DFT results

Q: What does r2SCAN meta-GGA give for hexagonal ReSe4W [P-6m2, #187] (at 6 GPa)?
A: The calculated band gap is 0.00 eV.

Task: estimate the rev-vdW-DF2 result for rhombohedral CaN2Ru [R3m, #160].
Answer: calculated band gap 0.00 eV

Q: What does DFT (PBEsol) give for orthorhombic IrNiSi2 [Pmn21, #31] (+3% biaxial strain in the (001) plane, other dimensions held)?
A: The calculated band gap is 0.00 eV.

Q: What does GW (G₀W₀@PBE) give for orthorhombic S2Si [Ibam, #72]?
A: The calculated band gap is 4.37 eV.